{"compound": "Zr2Pd3AgIn2", "space_group": "R3m", "method": "r²SCAN", "V/N [A^3/atom]": 18}
{"compound": "CdNaO₂Rb", "space_group": "Pnma", "method": "r²SCAN", "V/N [A^3/atom]": 17}
{"compound": "F₆GdK₂Na", "space_group": "Fm3̄m", "method": "r²SCAN", "V/N [A^3/atom]": 17}
{"compound": "RbLiMnO2", "space_group": "P-4m2", "method": "r²SCAN", "V/N [A^3/atom]": 16}
{"compound": "Cu₃Li₂Ni", "space_group": "R3̄m", "method": "r²SCAN", "V/N [A^3/atom]": 13}
{"compound": "Br₃I₃MnTc", "space_group": "P1", "method": "r2SCAN+U", "V/N [A^3/atom]": 35}
{"compound": "(CO2)(BrCl)", "space_group": "P21", "method": "r2SCAN+rVV10", "V/N [A^3/atom]": 21}
{"compound": "Br₃I₃LaNa₃", "space_group": "P2₁/c", "method": "r2SCAN+rVV10", "V/N [A^3/atom]": 33}